Compound, Symmetry, System, Method, Computed bandgap [eV]
NbFeBiSrO₆, R3, "-2.25% biaxial strain in the (0001) plane, other dimensions held", rSCAN, 0.22
Mo₂InCsO₈, P3̄m1, -, SCAN0, 6.93